1. AgCu8 in R-3, (0001) surface, 12.5 Å film: HSE06 hybrid DFT (remark: doubtful) density of states within about 0.2 eV of the Fermi level 0.281 states/eV per atom
2. CuCo2As2O8 (001) in P-1, #2, 6.2 Å film: HISS net moment 0.5 μB/atom
3. In7As5Sb2 in C2/m, Se substituting for Sb, 1 in 4: DFT (PBEsol) substitution energy -1.2 eV
4. TiAlIr2Co8 in P-4m2, #115: DFT (PBEsol) (remark: doubtful) reflectance at 589 nm 61.89 %, refractive index at 589 nm 3.399, extinction coefficient at 589 nm 4.041, refractive index at 193 nm 1.290, extinction coefficient at 193 nm 2.020
5. CaRuO4 in I41, #80, neutral Ca_i center, 24-atom cell: r2SCAN meta-GGA net spin moment of the cell 2 μB, largest spin moment on one atom 0.682 μB
6. Ba2Ag3GaSn4 in P-4m2, #115, Cd_Ag center (4-fold site), 1 in 12: r²SCAN+SOC (remark: doubtful: it includes the strain energy of another functional's geometry) substitution energy -0.2 eV
7. CuIn in I4/m, #87, neutral In_i center, 24-atom cell: r2SCAN meta-GGA largest shift of a host atom 2.132 Å
8. OsRu8As6 in R-3, #148: SevenNet-0 (machine-learned potential) energy of formation -0.1 eV/atom
9. ScZrZn2 (010) in Cmcm, #63, 9.3 Å film: HSE06 hybrid DFT (remark: doubtful: it includes the strain energy of another functional's geometry) surface energy 1.6 J/m2
10. Hf3Si2 in P4/mbm, #127, Pt_Si center, 1 in 12: PET-MAD-S 1.6 (machine-learned potential) substitution energy 0.2 eV
11. ordered Hf0.5Ti1.5BiP (11-20) in P3m1, #156, 7.3 Å film: r2SCAN meta-GGA density of states within about 0.2 eV of the Fermi level 0.641 states/eV per atom
12. TaNbC2 in P4/nmm, neutral Nb-on-Ta antisite, 32-atom cell: r2SCAN meta-GGA mean outward shift of the defect site's first shell of neighbours 0.015 Å, largest shift of a host atom 0.017 Å